When Ti substituting for Bi in Bi2Si3O9 (P63/m) (1 in 4) is calculated with RS-DDH, the calculated maximum bandgap in the neighbourhood of the Fermi energy is 4.502 eV, the calculated gap between the highest occupied and lowest unoccupied levels is 4.502 eV, the total magnetization of the cell is 1 μ_B and the largest local spin magnetic moment μ_spin is 0.864 μ_B. We ran HSE on a neutral oxygen interstitial in trigonal RhSrNaF6 (P312, #149) (cell size N_atoms = 27) and found that its calculated maximum bandgap in the neighbourhood of the Fermi energy is 1.649 eV, its calculated gap between the highest occupied and lowest unoccupied levels is 1.649 eV, its total magnetization of the cell is 2 μ_B and its largest local spin magnetic moment μ_spin is 0.907 μ_B. When RuCo2Pt2Al5 (Amm2) is calculated with HSE (remark: doubtful: it includes the strain energy of another functional's geometry), the formation energy from the elements is -0.81 eV/atom. When a neutral W vacancy in WRu2Zn (Fm-3m) (32-atom cell, from the pure elements) is calculated with r²SCAN+D3(BJ), the energy of formation is 4.13 eV. When ZrRh5Al4 (P4/mmm) is calculated with GGA-PBEsol, the calculated band gap is 0.00 eV. We ran r²SCAN on tetragonal VRb2Cl5Br (I4mm, #107) (remark: doubtful: the run may have ended in a false, metastable or unconverged electronic or spin state) and found that its density of states N(E) averaged over approximately EF ± 0.4 eV is 0.328 states/eV per atom and its largest local spin magnetic moment μ_spin is 1.062 μ_B. When Hg2SiGeO6 (R-3) is calculated with M08-HX, the median optical transition energy E_med is 14.85 eV. We ran r²SCAN on Ge substituting for Ga (site 1 of 4) in In4Ga4PSb7 (Pm) (1 in 8) and found that its lattice parameter along the a axis is 6.265 Å, its unit-cell parameter b is 4.446 Å, its c-axis lattice parameter is 17.75 Å, its average distance from the impurity site to the 4 nearest atoms is 2.724 Å and its relative change in mean atomic volume is 0.958 %. When a tin dopant on an indium site in monoclinic InNa5S4 (P2_1/m, #11) (1 in every 4 substituted) is calculated with r²SCAN, the total magnetization of the cell is 1 μ_B and the largest local spin magnetic moment μ_spin is 0.181 μ_B. When tetragonal PbCsCl2Br (P4/mbm, #127) is calculated with r²SCAN, the hole conductivity effective mass (directional harmonic mean) is 0.272 m_e. When an atomically thin sheet of monoclinic As2O3 (arsenic(III) oxide) (C2, #5) (N = 4 layers) is calculated with rVV10, the cleaving energy is 0.29 J/m2. We ran BEEF-vdW on a gallium dopant on a copper site in cubic Cu3SrO4 (Pm-3n, #223) (1 in every 12 substituted) and found that its density of states N(E) averaged over approximately EF ± 0.4 eV is 0.410 states/eV per atom.